Simulation summary

At the r2SCAN meta-GGA level, Nb on the Si site (Nb_Si) in zincblende GeSi (ordered approximant, q = -1 defect with 2 unpaired e⁻) shows an on-site force constant of Nb (in any direction) of 14.1 eV/Å².